Computed values

a-Ga-Zn-O (cation ratio Ga:Zn = 2:1), O atom (bonded to 2 Ga and 1 Zn; 3.90 Å from the defect) at an O vacancy holding one H (charge -1; as H on metal; the missing O was bonded to 2 Ga and 2 Zn; nearest metals Ga at 1.8 Å, Zn at 2.1 Å, Zn at 2.1 Å, Ga at 2.4 Å and Ga at 3.3 Å)
functional: LAK on r²SCAN geometries
remark: such values missed their lab check; a learned potential made the glass; metals trap two of the electrons; includes a lasting rearrangement of the glass
quadrupole coupling C_Q of ¹⁷O: 4.55 MHz

amorphous InGaZnO_x (In/Ga/Zn molar ratio 2/1/3), O atom (bonded to 1 In and 2 Zn; to 1 In and 3 Zn without the defect; 2.04 Å from the defect) at an O vacancy (charge +2; the missing O was bonded to 2 In and 2 Zn; nearest metals Zn at 2.1 Å, In at 2.3 Å, In at 2.3 Å, Zn at 2.4 Å and Zn at 3.5 Å)
functional: LAK on r²SCAN geometries
remark: such values missed their lab check; a learned potential made the glass
quadrupole coupling C_Q of ¹⁷O: 1.88 MHz

non-crystalline Ga₂O₃, O atom (bonded to 3 Ga; 2.65 Å from the defect) at an O vacancy with one H 2.6 Å away (charge -1; as H on metal; the missing O was bonded to 4 Ga; the metals nearest to the vacant site are Ga at 1.5 Å, Ga at 1.8 Å, Ga at 2.3 Å, Ga at 2.3 Å and Ga at 3.3 Å)
functional: LAK on r²SCAN geometries
remark: such values missed their lab check; a learned potential made the glass; metals trap two of the electrons
quadrupole coupling C_Q of ¹⁷O: -3.74 MHz

non-crystalline In₂O₃, O atom (bonded to 4 In at 2.11 to 2.33 Å), defect-free quenched configuration #7
functional: LAK on r²SCAN geometries
remark: such values missed their lab check; a learned potential made the glass
quadrupole coupling C_Q of ¹⁷O: 2.18 MHz

a-Ga-Zn-O (cation ratio Ga:Zn = 5:1), O atom (bonded to 2 Ga and 1 Zn; 3.39 Å from the defect) at an O vacancy holding two H (charge 0; as two H on metals; the missing O was bonded to 3 Ga; nearest metals Ga at 1.9 Å, Ga at 2.1 Å, Ga at 2.6 Å, Ga at 3.0 Å and Ga at 3.4 Å)
functional: HSE06 on r²SCAN geometries
remark: such values missed their lab check; a learned potential made the glass
quadrupole coupling C_Q of ¹⁷O: 4.78 MHz

amorphous InGaZnO_x (In/Ga/Zn molar ratio 2/1/2), O atom (bonded to 1 In and 2 Zn; 2.82 Å from the defect) at an O vacancy with one H 2.3 Å away (charge -1; as H on metal; the missing O was bonded to 2 In and 1 Zn; the metals nearest to the vacant site are In at 1.6 Å, In at 1.8 Å, Zn at 2.3 Å, Zn at 2.8 Å and Zn at 3.3 Å)
functional: HSE06 on r²SCAN geometries
remark: such values missed their lab check; a learned potential made the glass; metals trap two of the electrons, and in HSE06 such forms are almost never as stable as charge +1
quadrupole coupling C_Q of ¹⁷O: 6.03 MHz

a-In-Zn-O (cation ratio In:Zn = 1:2), O atom (bonded to 1 In and 3 Zn; 3.47 Å from the defect) at interstitial H (charge -1; as a hydroxyl; nearest metals Zn at 2.4 Å, Zn at 2.4 Å, In at 2.6 Å, In at 2.7 Å and Zn at 2.7 Å)
functional: LAK on r²SCAN geometries
remark: such values missed their lab check; a learned potential made the glass; it may ionize in a larger cell; metals trap two of the electrons, and in HSE06 such forms are almost never as stable as charge +1; includes a lasting rearrangement of the glass
quadrupole coupling C_Q of ¹⁷O: -2.79 MHz

amorphous In-Ga-Zn oxide (In:Ga:Zn = 3:2:1), O atom (bonded to 2 Ga and 1 Zn at 1.84 to 2.00 Å), defect-free, quenched sample 8
functional: LAK on r²SCAN geometries
remark: such values missed their lab check; a learned potential made the glass
quadrupole coupling C_Q of ¹⁷O: 5.33 MHz

amorphous In-Ga oxide (In:Ga = 2:1), O atom (bonded to 3 In and 1 Ga; 3.12 Å from the defect) at an O vacancy (charge 0; the missing O was bonded to 2 In and 1 Ga; nearest metals Ga at 1.6 Å, In at 2.0 Å, In at 2.6 Å, In at 3.1 Å and In at 3.4 Å)
functional: HSE06 on r²SCAN geometries
remark: such values missed their lab check; a learned potential made the glass
quadrupole coupling C_Q of ¹⁷O: 3.01 MHz

InGaZnO₄ (amorphous, low density, 5.24 g/cm³), O atom (bonded to 1 In, 1 Ga and 1 Zn; 3.34 Å from the defect) at interstitial H (charge -1; as a hydroxyl; nearest metals Zn at 2.6 Å, In at 2.7 Å, Ga at 3.4 Å, Ga at 3.5 Å and Zn at 3.6 Å)
functional: LAK on r²SCAN geometries
remark: such values missed their lab check; a learned potential made the glass; metals trap two of the electrons, and in HSE06 such forms are almost never as stable as charge +1; includes a lasting rearrangement of the glass
quadrupole coupling C_Q of ¹⁷O: 3.55 MHz

amorphous InGaZnO_x (In/Ga/Zn molar ratio 1/4/1), O atom (bonded to 2 In, 1 Ga and 1 Zn at 1.83 to 2.28 Å), defect-free quenched configuration #7
functional: r²SCAN with semicore states
remark: such values missed their lab check; a learned potential made the glass
quadrupole coupling C_Q of ¹⁷O: -3.29 MHz

amorphous In-Ga oxide (In:Ga = 3:1), O atom (bonded to 2 In and 2 Ga; 3.50 Å from the defect) at an O vacancy (charge +2; the missing O was bonded to 3 In; nearest metals In at 2.5 Å, In at 2.6 Å, In at 2.9 Å, Ga at 3.1 Å and In at 3.2 Å)
functional: LAK on r²SCAN geometries
remark: such values missed their lab check; a learned potential made the glass; includes a lasting rearrangement of the glass
quadrupole coupling C_Q of ¹⁷O: 2.20 MHz

a-Ga-Zn-O (cation ratio Ga:Zn = 1:5), O atom (bonded to 4 Zn; 1.92 Å from the defect) at interstitial H (charge +1; as a hydroxyl; nearest metals Zn at 2.3 Å, Zn at 2.3 Å, Zn at 2.5 Å, Zn at 2.6 Å and Zn at 2.6 Å)
functional: LAK on r²SCAN geometries
remark: such values missed their lab check; a learned potential made the glass
quadrupole coupling C_Q of ¹⁷O: -2.25 MHz

amorphous In-Zn oxide (In:Zn = 2:1), O atom (bonded to 3 In and 1 Zn; 3.99 Å from the defect) at interstitial H (charge -1; as H on metal; nearest metals In at 1.9 Å, In at 1.9 Å, In at 2.5 Å, In at 3.1 Å and In at 3.4 Å)
functional: HSE06 on r²SCAN geometries
remark: such values missed their lab check; a learned potential made the glass; the structure isn't a minimum in HSE06; usually not the lowest form at this charge; includes a lasting rearrangement of the glass; the sign means little, as η is near 1
quadrupole coupling C_Q of ¹⁷O: 2.65 MHz

amorphous Ga-Zn oxide (Ga:Zn = 1:1), O atom (bonded to 1 Ga and 2 Zn at 1.82 to 1.94 Å) (the higher in coupling of 2 such), defect-free, quenched sample 5
functional: LAK on r²SCAN geometries
remark: such values missed their lab check; a learned potential made the glass
quadrupole coupling C_Q of ¹⁷O: 4.98 MHz

amorphous In-Ga-Zn oxide (In:Ga:Zn = 2:3:1), O atom (bonded to 2 In and 1 Ga; 3.29 Å from the defect) at an O vacancy (charge 0; the missing O was bonded to 1 In and 2 Ga; nearest metals Ga at 1.6 Å, In at 1.7 Å, Ga at 2.8 Å, Ga at 3.2 Å and Ga at 3.6 Å)
functional: HSE06 on r²SCAN geometries
remark: such values missed their lab check; a learned potential made the glass; includes a lasting rearrangement of the glass
quadrupole coupling C_Q of ¹⁷O: 4.93 MHz